{"compound": "a-SiO₂ with an OH site density of 4.1 sites/nm²", "system": "reaction O-[C4H12NSi]* + Ti(NMe2)4 → O-Ti(NMe2)3* + [C4H12NSi]NMe2 (Ti(NMe2)4 = tetrakis(dimethylamido)titanium) at a full inhibitor layer of bis(dimethylamino)dimethylsilane (bound by SiMe2(NMe2)2 + H* → SiC4H12N* + C2H7N; 2.1 per nm²), less one molecule per cell,, 1.45 nm² cell", "method": "r2SCAN+rVV10", "remark": "an unconfirmed saddle; one patch of a glass that a learned potential made; the reference layer relaxed to a lower form; the slab has a lower form", "Bader atomic charge of the O atom taking part in the reaction, at the transition state [e]": -1.68, "Bader atomic charge of the Si atom taking part in the reaction, at the transition state [e]": 3.08, "Bader atomic charge of the Ti atom taking part in the reaction, at the transition state [e]": 2.05, "Bader atomic charge of the N atom taking part in the reaction, at the transition state [e]": -1.24}